formula	symmetry	system	theory	range of the isomer shifts of ¹¹⁹Sn's sites [mm/s]	quadrupole splitting of ¹¹⁹Sn [mm/s]
F6SnZr	P2/c	element: Sn	r2SCAN	0.00	1.01